First-principles data

Q: What does r²SCAN+rVV10 give for tetragonal CdGe7P2 (#119)?
A: The net magnetic moment μ is 0.00 Bohr magnetons per atom.

Task: estimate the r²SCAN result for tetragonal AlTa2O6 (#136).
Answer: net magnetic moment μ 0.00 Bohr magnetons per atom

Task: estimate the HSE06 result for spinel Zr3N4.
Answer: net magnetic moment μ 0.00 Bohr magnetons per atom

Task: estimate the r²SCAN+rVV10 result for KLaCd2Te2S2 (R-3m).
Answer: net magnetic moment μ 0.00 Bohr magnetons per atom

Q: What does r²SCAN give for tetragonal Sr2AgCd2V3O12 (#142)?
A: The net magnetic moment μ is 0.00 Bohr magnetons per atom.

Task: estimate the r²SCAN+rVV10 result for orthorhombic Zr2BeGeTe (#59).
Answer: net magnetic moment μ 0.00 Bohr magnetons per atom

Task: estimate the r²SCAN+rVV10 result for tetragonal Ta3W4GeSi13 (#107).
Answer: net magnetic moment μ 0.00 Bohr magnetons per atom

Task: estimate the r²SCAN result for Sr8Be2GeSi5B4O28 (P2).
Answer: net magnetic moment μ 0.00 Bohr magnetons per atom

Q: What does r²SCAN give for rhombohedral V2CO (#166)?
A: The net magnetic moment μ is 0.00 Bohr magnetons per atom.

Q: What does r²SCANh give for trigonal PbTiMoO6 (#143)?
A: The net magnetic moment μ is 0.00 Bohr magnetons per atom.

Task: estimate the r²SCAN+rVV10 result for tetragonal NaS2 (#122).
Answer: net magnetic moment μ 0.00 Bohr magnetons per atom

Q: What does r²SCAN give for orthorhombic BaCaMgTe3 (#62)?
A: The net magnetic moment μ is 0.00 Bohr magnetons per atom.